Computed values

Q: What does BEEF-vdW give for calcium boride in Pm-3m?
A: The ΔHf is -0.4 eV/atom.
In experiments on it, the formation enthalpy is -28.6 kcal/mol (298 K).